DFT results

half-Heusler DyNiSb (110)/tetragonal CuGaSe2 (110); r2SCAN+rVV10 with HSE06 band edges (remark: 4f levels left out); hole barrier from DyNiSb into CuGaSe2 0.533 eV; electron barrier from CuGaSe2 into DyNiSb -0.399 eV
orthorhombic CaZrO3 (010)/rock-salt LiF (100); r2SCAN+rVV10 with HSE06 band edges; hole barrier from CaZrO3 into LiF 3.07 eV; electron barrier from LiF into CaZrO3 -3.15 eV
tetragonal ZnCN2 (110)/cubic PbTiO3 (110); r2SCAN+rVV10 with HSE06 band edges; hole barrier from ZnCN2 into PbTiO3 0.442 eV; electron barrier from PbTiO3 into ZnCN2 2.65 eV
cubic Rb2PbCl6 (110)/cubic GaAs (110); r2SCAN+rVV10 with HSE06 band edges; hole barrier from Rb2PbCl6 into GaAs -2.35 eV; electron barrier from GaAs into Rb2PbCl6 -1.38 eV